## gaseous FeCpMe(CO)2, name: dicarbonyl(cyclopentadienyl)(methyl)iron
ωB97X-D3(BJ) results
min. Fe-C distance (centre to ligand): 1.767 Å
center-to-ligand d_max(Fe–C): 2.107 Å
minimum bond angle θ(C–Fe–C): 86 deg
largest C–Fe–C bond angle: 95 deg
C-Fe-Cp angle (min.): 122 deg
widest angle at iron between carbon and a cyclopentadienyl ring centroid: 127 deg